{"compound": "Ta3Ru", "space_group": "Immm, #71", "method": "hybrid DFT (HSE06)", "remark": "without LO-TO splitting", "highest zone-center phonon frequency [cm⁻¹]": 217}
{"compound": "In5AlP4As2", "space_group": "P3m1, #156", "method": "DFT-PBEsol", "volume [Å³ per atom]": 26}
{"compound": "In6P4SbAs", "space_group": "Cm, #8", "method": "rVV10", "remark": "doubtful: it includes the strain energy of another functional's geometry", "energy of mixing from In3P2As and In3P2Sb in the Cm structure [meV/atom]": 2.315}
{"compound": "YSc3As3S", "space_group": "Amm2, #38", "method": "PET-OMAD-S (machine-learned potential)", "volume [Å³ per atom]": 20}
{"compound": "ZrPtZn", "space_group": "P-62m, #189", "method": "DFT-PBEsol", "formation energy [eV per atom]": -0.8}
{"compound": "TiZrCGe", "space_group": "P-6m2", "method": "HSE12s", "theoretical band gap [eV]": 0.0}
{"compound": "MoWO6", "space_group": "P-1, #2", "method": "PET-OMat-S (machine-learned potential)", "volume [Å³ per atom]": 14}
{"compound": "MoWGe4", "space_group": "Cmmm, #65", "system": "pressurized to 3 GPa", "method": "DFT (r2SCAN)", "theoretical band gap [eV]": 0.0}
{"compound": "RbLaIn2Cl6", "space_group": "R3, #146", "system": "(10-10) biaxial strain, ε = +1.6%", "method": "DFT-PBEsol", "theoretical band gap [eV]": 3.1}
{"compound": "MoCo2", "space_group": "Immm", "system": "+2% biaxial strain in the (001) plane", "method": "DFT-PBEsol", "volume [Å³ per atom]": 12}
{"compound": "MnAl2S2Se2", "space_group": "P1, #1", "method": "M08-HX", "net magnetic moment [μB per atom]": 0.7}
{"compound": "MgZn2As2", "space_group": "P-3m1, #164", "method": "SevenNet-l3i5 (machine-learned potential)", "remark": "without LO-TO splitting", "highest zone-center phonon frequency [cm⁻¹]": 175}